First-principles data

formula	space group	case	lab value	method	remark	theoretical bandgap [eV]
MgY$_2$Se$_4$	No. 40	-	-	HSE06	-	3.0
MnFe$_5$Pt$_6$	No. 65	-	-	PBEsol	not the ground state	0.0
2H-CuGaO$_2$	No. 194	uniaxial strain ∥ [0001]: -1%	unstrained CuGaO2 (delafossite): optical gap = 3.6 eV (direct absorption edge)	r2SCAN0	-	3.5
Ta$_2$MoSe$_4$Te$_2$	No. 187	-	-	HSE06	-	0.0
Pb2Cd4Se3Te3	Cm	at 3 GPa	-	B3PW91	-	1.8
Li2MgSn	F-43m	-	-	r²SCAN	-	0.0
Zr$_2$SnSSe$_5$	No. 8	(001) in-plane biaxial strain of +1.6%, no out-of-plane cell relaxation	-	HSE06+D3(BJ)	-	0.5
O8 S1 Se1 Te2	Cm	+0.5% uniaxial strain along [010]	-	HSE06	-	4.1